Simulation summary

Calculations on C on O's site with added H near the interface of amorphous Al2O3 on amorphous In3GaZn2O8 (5.3 Å into the amorphous In3GaZn2O8 from interface 1) with HISS (remark: one site in one model; shallow levels aren't counted; the passivant doesn't stay bonded at the defect; includes a wider rearrangement of the stack; its depth differs with its charge) yield a stable charge with the Fermi level at the VBM of amorphous In3GaZn2O8 of 7 e and a stable charge with the Fermi level at the CBM of amorphous In3GaZn2O8 of 5 e.